Calculated properties

Task: estimate the r2SCAN result for a neutral C interstitial in Hf4Nb2Al3C3 (C2/c) (24-atom cell).
Answer: density of states within about 0.4 eV of the Fermi energy 0.346 states/eV per atom

Task: estimate the vdW-DF-cx result for W₂FeB₂ (No. 127).
Answer: density of states within about 0.4 eV of the Fermi energy 0.520 states/eV per atom, spin polarisation near the Fermi level -29.88 % and largest local spin magnetic moment μ_spin 1.601 μB

Task: estimate the BEEF-vdW result for the Au(Pd) defect in CaMgPd₂Ga₂ (No. 164) (1 in 12).
Answer: density of states within about 0.4 eV of the Fermi energy 0.422 states/eV per atom

Q: What does optPBE-vdW give for the As(S) defect in a sheet of tantalum(IV) sulfide (TaS₂) (1 in 24)?
A: The density of states within about 0.4 eV of the Fermi energy is 0.449 states/eV per atom.

Q: What does HSE06 give for Zn substituting for Al (next to 2 Ag and 10 Al) in AgAl7 (Fm-3m) (1 in 28)?
A: The density of states within about 0.4 eV of the Fermi energy is 0.326 states/eV per atom.

Task: estimate the vdW-DF3-opt2 result for Mg₁₅CuPb₈ (No. 216).
Answer: density of states within about 0.4 eV of the Fermi energy 0.172 states/eV per atom

Q: What does PBEsol give for MoPt4 (C2/m)?
A: The density of states within about 0.4 eV of the Fermi energy is 0.900 states/eV per atom.

Task: estimate the r2SCAN result for the Zr(Ca) defect in CaPd₂Sb (No. 62) (1 in 8).
Answer: density of states within about 0.4 eV of the Fermi energy 0.321 states/eV per atom

Q: What does AM05 give for the neutral Pd(In) defect in La₃Pd₂CuIn₃ (No. 157) (27-atom cell)?
A: The density of states within about 0.4 eV of the Fermi energy is 0.619 states/eV per atom.

Task: estimate the r2SCAN result for the Sn(In) defect in Ba₃InO (No. 166) (1 in 7).
Answer: density of states within about 0.4 eV of the Fermi energy 0.689 states/eV per atom

Q: What does r2SCAN give for the Y(Ru) defect (site 1 of 2) in 9R-barium ruthenate (1 in 6)?
A: The density of states within about 0.4 eV of the Fermi energy is 0.599 states/eV per atom.

Q: What does HSE06 give for TaMo₂ (No. 123)?
A: The density of states within about 0.4 eV of the Fermi energy is 0.425 states/eV per atom.

Q: What does r2SCAN give for YSc5Ga2O2 (Amm2)?
A: The density of states within about 0.4 eV of the Fermi energy is 0.679 states/eV per atom, the Hill-averaged shear modulus GH is 68.43 GPa, the VRH-averaged elastic modulus E is 166.9 GPa, the Y₃GaO–Sc₃GaO mixing energy (Cmcm endmembers as reference) is 27.95 meV per atom, the νH is 0.220 and the vL (polycrystal) is 6.411 km/s.

Task: estimate the rev-vdW-DF2 result for a neutral Si vacancy in TaSiC2 (P-4m2) (32-atom cell).
Answer: density of states within about 0.4 eV of the Fermi energy 0.327 states/eV per atom

Task: estimate the r2SCAN result for the neutral Cuᵢ defect in HfTiSe₃Te (No. 11) (24-atom cell).
Answer: density of states within about 0.4 eV of the Fermi energy 0.414 states/eV per atom

Task: estimate the HISS result for In substituting for Al (site 2 of 2) in NbPt12Al3 (P4/mmm) (1 in 6).
Answer: density of states within about 0.4 eV of the Fermi energy 0.339 states/eV per atom

Q: What does HSE06 give for the Sn(Al) defect in Mo₃Co₃Al₂ (No. 155) (1 in 8)?
A: The density of states within about 0.4 eV of the Fermi energy is 0.609 states/eV per atom.

Q: What does HSE06 give for the neutral V(In) defect in Ti₃InS₆ (No. 148) (40-atom cell)?
A: The density of states within about 0.4 eV of the Fermi energy is 0.289 states/eV per atom.

Q: What does r2SCAN+rVV10 give for Mn₂Ge (No. 194)?
A: The density of states within about 0.4 eV of the Fermi energy is 0.527 states/eV per atom, the spin polarisation near the Fermi level is -15.28 % and the largest local spin magnetic moment μ_spin is 3.408 μB.

Task: estimate the PBEsol result for the neutral V(Ba) defect (site 1 of 2) in Ba₂AgCu (No. 160) (28-atom cell).
Answer: density of states within about 0.4 eV of the Fermi energy 0.759 states/eV per atom

Task: estimate the rev-vdW-DF2 result for the Cd(Pd) defect in delta-Pd₂Al₃ (1 in 18).
Answer: density of states within about 0.4 eV of the Fermi energy 0.230 states/eV per atom

Task: estimate the PBEsol result for TiIr2 (Pnma).
Answer: density of states within about 0.4 eV of the Fermi energy 0.640 states/eV per atom

Q: What does r2SCAN+SOC give for the Au(Rh) defect (next to 4 Ni and 8 Rh) in Rh₃Ni₂ (No. 139) (1 in 15)?
A: The density of states within about 0.4 eV of the Fermi energy is 1.588 states/eV per atom.

Q: What does LDA give for the Li(Mn) defect in Heusler MnCo₂Ge (1 in 8)?
A: The density of states within about 0.4 eV of the Fermi energy is 0.516 states/eV per atom, the spin polarisation near the Fermi level is 41.69 %, the total magnetic moment per cell is 34.04 μB and the largest local spin magnetic moment μ_spin is 2.826 μB.

Q: What does PBEsol give for Si substituting for Al (5-fold site) in La2Ag2Al3 (C2/m) (1 in 12)?
A: The density of states within about 0.4 eV of the Fermi energy is 0.620 states/eV per atom.

Task: estimate the HSE06 result for the Cd(Zr) defect in Co₂ZrSi₂ (No. 139) (1 in 5).
Answer: density of states within about 0.4 eV of the Fermi energy 0.282 states/eV per atom

Q: What does r2SCAN+SOC give for the neutral Cu(Pt) defect in PtCu₂Al (No. 12) (36-atom cell)?
A: The density of states within about 0.4 eV of the Fermi energy is 0.300 states/eV per atom.

Q: What does mBEEF give for the Pb(Ni) defect in A15 V₃Ni (1 in 8)?
A: The density of states within about 0.4 eV of the Fermi energy is 1.277 states/eV per atom.

Task: estimate the HSE06 result for Zr₅Al₂Sn (No. 69).
Answer: density of states within about 0.4 eV of the Fermi energy 0.851 states/eV per atom

Task: estimate the PBEsol result for the Sr(Ba) defect in Ba₂AuSb (No. 123) (25% Sr).
Answer: density of states within about 0.4 eV of the Fermi energy 0.384 states/eV per atom

Q: What does r2SCAN give for the neutral Si(Ni) defect in Ti₃Ni₃Ge₂Si (No. 189) (27-atom cell)?
A: The density of states within about 0.4 eV of the Fermi energy is 0.662 states/eV per atom.

Task: estimate the mBEEF result for WSi4C5 (P3m1).
Answer: density of states within about 0.4 eV of the Fermi energy 0.191 states/eV per atom